DFT results

At the LDA level, ordered CdSe<sub>0.375</sub>Te<sub>0.625</sub> (space group Pm) (Pm order with 33% unlike pairs) shows a total energy with respect to the Pm configuration with 46% unlike-atom pairs of -0.574 meV per atom.